Calculated properties

## hexagonal NaGaAsH [P6$_{3}$mc]
MACE-MPA-0 (machine-learned potential) results
shear modulus (Hill average): 18.80 GPa
Young's modulus (Hill average): 47.12 GPa
elastic constant C11: 73.57 GPa
elastic constant C12: 22.31 GPa
elastic constant C13: 17.87 GPa
elastic constant C33: 38.54 GPa

## Fe2CoPt3 [P2/m]
EAM (force field) results
shear modulus (Hill average): 59.91 GPa
Young's modulus (Hill average): 164.8 GPa
Poisson's ratio (Hill average): 0.375
longitudinal speed of sound in a polycrystal: 4.292 km/s
transverse speed of sound in a polycrystal: 1.917 km/s
elastic Debye temperature: 275.0 K

## tetragonal Al$_{5}$PSb$_{4}$ [I$\bar{4}$], under an applied pressure of 3 GPa
GGA-PBEsol results
shear modulus (Hill average): 31.31 GPa
Young's modulus (Hill average): 82.02 GPa
elastic constant C11: 107.0 GPa
elastic constant C12: 50.67 GPa
elastic constant C13: 57.82 GPa

## Cd5OTe4 [I-4m2]
MACE-MPA-0 (machine-learned potential) results
shear modulus (Hill average): 12.78 GPa
Young's modulus (Hill average): 34.66 GPa
elastic constant C11: 64.43 GPa
elastic constant C12: 27.09 GPa
elastic constant C13: 33.09 GPa
elastic constant C33: 48.74 GPa

## orthorhombic Pt$_{5}$Cu [Cmmm]
MEAM (force field) results
shear modulus (Hill average): 59.58 GPa
Young's modulus (Hill average): 165.8 GPa
Poisson's ratio (Hill average): 0.392
longitudinal speed of sound in a polycrystal: 4.120 km/s
transverse speed of sound in a polycrystal: 1.740 km/s
elastic Debye temperature: 239.6 K

## rhombohedral BaTiP$_{2}$ [R$\bar{3}$m]
PET-OMat-S (machine-learned potential) results
shear modulus (Hill average): 38.85 GPa
Young's modulus (Hill average): 98.24 GPa
elastic constant C11: 110.1 GPa
elastic constant C12: 36.86 GPa
elastic constant C13: 51.44 GPa
elastic constant C33: 132.3 GPa

## RhPd3Cu4 [I4/mmm]
MACE-MPA-0 (machine-learned potential) results
shear modulus (Hill average): 43.06 GPa
Young's modulus (Hill average): 117.4 GPa
elastic constant C11: 247.6 GPa
elastic constant C12: 44.72 GPa
elastic constant C13: 136.8 GPa
elastic constant C33: 157.8 GPa

## tetragonal Al$_{3}$N$_{2}$As [I$\bar{4}$m2]
PET-OMAD-S (machine-learned potential) results
shear modulus (Hill average): 53.49 GPa
Young's modulus (Hill average): 141.9 GPa
elastic constant C11: 178.7 GPa
elastic constant C12: 111.5 GPa
elastic constant C13: 116.5 GPa
elastic constant C33: 177.5 GPa